When tetragonal SrZrO3 [I4/mcm] (at 3 GPa) is calculated with DFT (LDA) (remark: doubtful), the harmonic mean of the directional hole effective masses is 0.783 m₀.